Simulation summary

When the (010) surface of InAl2P3 [Cc] (11.9 Å film) is calculated with GGA-PBEsol, the ionization energy is 5.54 eV.

When the (100) surface of Cd5S2Se3 [I-4m2] (4.2 Å film) is calculated with SCAN+rVV10, the ionization energy is 5.97 eV.

We ran HSE06 on the (110) surface of AgP3O8 [C2/m] (4.1 Å film) and found that its ionization energy is 8.17 eV.

We ran HISS on the (11-20) surface of TlMnSbI6 [P312] (7.5 Å film) and found that its ionization energy is 7.06 eV.